Calculated properties

compound & space group & case & functional & result \\
\hline
Pb₂SeTe & P3m1, No. 156 & - & PBEsol & volume 38.6 Å³ per atom \\
Ag₂InH₅ (silver indium hydride) & Cmcm, No. 63 & - & PBEsol & volume 11.5 Å³ per atom \\
Sc3In2N5 & Immm & - & r2SCAN+SOC & E_f -1.25 eV/atom \\
CaSnC₂O₆ & R3̄, No. 148 & +3% (0001) biaxial strain, out-of-plane dimension fixed & MGGAC & harmonic average of the effective mass of holes over crystal directions 2.862 m0 \\
intermetallic WCrNi & Imma, No. 74 & - & PBEsol & mean density of states in a window of roughly ±0.2 eV centred on EF 1.123 states/eV per atom \\
Ru2CuAl6 & C2/m & +2.4% uniaxial strain along [100] & PBEsol & mean density of states in a window of roughly ±0.2 eV centred on EF 0.218 states/eV per atom; strain energy Es 4.451 meV per atom; uniaxial tensile stress (negative in compression) 4.183 GPa \\
InSbTe₂ & P4/mmm, No. 123 & - & PBEsol & compression modulus 52 GPa \\
intermetallic PdCu₄ & C2/m, No. 12 & - & EAM (force field) & minimum optical phonon frequency ω_min at the Γ point (imaginary modes negative) 106.4 cm⁻¹ \\
C12H24N2S2 & P-1 & at 4.5 GPa & r2SCAN+D3(BJ) & average electron effective mass 2.50 m0 \\
MgCd3TeSe3 & R3m & - & PBE0-1/3 & volume 29.6 Å³ per atom \\
intermetallic CoPtPd₂ & I4̄m2, No. 119 & - & r2SCAN & longitudinal acoustic velocity (polycrystalline average) 4.612 km/s; shear sound speed (polycrystalline) 2.278 km/s; elastic Debye temperature θD 314.2 K \\
NbSn2S6 & C2/m & - & r2SCAN+D3(BJ) & mean density of states in a window of roughly ±0.2 eV centred on EF 0.208 states/eV per atom; shear modulus (VRH average) 23.89 GPa; VRH Young's modulus 59.00 GPa; ν (Hill average) 0.235 \\